First-principles data

crystal; symmetry; system; functional; remark; result
ScCuOS(11-20) slab; R-3m; 5.4 Å thick layer; MACE-MPA-0+D3(BJ) (machine-learned potential); -; surface energy per unit area 1.25 J/m²
Ag2Al2SSe3; C2; -; LDA; -; formation enthalpy -0.64 eV per atom
Sr2TiTaO6; Fm-3m; rubidium incorporated on the strontium sublattice (RbSr), 1 out of 8; r2SCAN+SOC; doubtful; substitutional energy 1.56 eV
Ag8Al; I4/mmm; -; HSE06; -; near-Fermi-level density of states (DOS, window half-width ≈ 0.4 eV) 0.240 states/eV per atom
Ti4AuZnC2; P-6m2; silicon incorporated on the carbon sublattice (SiC), 1 out of 8; PBEsol; -; substitutional energy 3.28 eV
Mg2NbPd3; P4/mmm; (110) surface, 4.1 Å film; SG4; -; work function Φ 4.03 eV
SrAs3; C2/m; Ge substituting for As (6-fold site), 2.08% Ge; PBEsol; -; near-Fermi-level density of states (DOS, window half-width ≈ 0.4 eV) 0.150 states/eV per atom
PdAu4Ag3(1 0 0) slab; I4/mmm; 10.1 Å thick layer; vdW-DF-cx; doubtful: it includes the strain energy of another functional's geometry; surface energy per unit area 1.50 J/m²
CaPt4Ga6; P-6m2; mercury incorporated on the gallium sublattice (HgGa) (5-fold site), 1 out of 18; r2SCAN+SOC; -; near-Fermi-level density of states (DOS, window half-width ≈ 0.4 eV) 0.356 states/eV per atom
Sc3Ni8In; R3m; neutral Ni vacancy (site 1 of 4), 36-atom cell; r2SCAN+rVV10; -; near-Fermi-level density of states (DOS, window half-width ≈ 0.4 eV) 0.787 states/eV per atom
Zr2MnCu(1 1 0) slab; P4/mmm; 9.0 Å thick layer; PBEsol; -; computed Eg 0.00 eV
La2CuSi; R3m; -; PBEsol; without LO-TO splitting; highest Γ-point phonon frequency 306 cm⁻¹